{"formula": "Cu4Pd2Co8NiPt", "sg": "I4/mmm, #139", "xc": "LDA", "energy of formation [eV per atom]": 0.12}